Computed values

Crystal & Case & Method & Remark & Pair potential V(r) at r = 0.15 Å [eV] & Pair potential V(r) at r = 0.2 Å [eV] & Pair potential V(r) at r = 0.25 Å [eV] & Pair potential V(r) at r = 0.3 Å [eV] & Pair potential V(r) at r = 0.35 Å [eV] & Pair potential V(r) at r = 0.4 Å [eV] \\
\hline
free pair of neutral phosphorus and calcium atoms & ΔE = E$_{pair}$ − ΣE_atom, lowest electronic state identified & scalar-relativistic MP2 & not checked against measurements & 10547.3 & 6047.9 & 3833.6 & 2644.0 & 1845.0 & 1302.3 \\